When Ar migration by the interstitial mechanism in Mo in Im-3m is calculated with r²SCAN+rVV10 on rescaled r²SCAN geometries (remark: not checked against measurements), the migration barrier for 3D diffusion without ZPE correction is 0.19 eV and the ZPE-corrected 3D migration barrier (ZPE from r2SCAN) is 0.17 eV.